Computed values

TASK on r2SCAN+rVV10 geometries predicts that the W/o-Hf0.5Zr0.5O2/W stack in short circuit ((001)-oriented Pca2_1 film, (110)-oriented metal) (8 cation planes thick, ordered alloy, bcc W strained to fit the film, abrupt single-domain model, polarization counted from cubic fluorite, with 1/6 O added for each outermost cation at its top interface, at the top electrode) (remark: the same calculation in r2SCAN+rVV10 missed its lab check; includes any change in the interface's bonding) has a change in electron Schottky barrier height on polarization reversal (P away from minus toward the electrode) of -0.45 eV.